Calculated properties

| Formula | System | Theory | Remark | ε(+2/+1) − E_VBM of bixbyite In2O3 [eV] | ε(+1/0) − E_VBM of bixbyite In2O3 [eV] |
|---|---|---|---|---|---|
| O vacancy near the interface of a-Al2O3 on In2O3(001) in the bixbyite (Ia-3) structure | interface 2, 4.8 Å deep in bixbyite In2O3, In coordination 4 | TASK | one site in one model; not converged with the cell's size; the same calculation in HSE06 missed its lab check | 1.92 | 1.98 |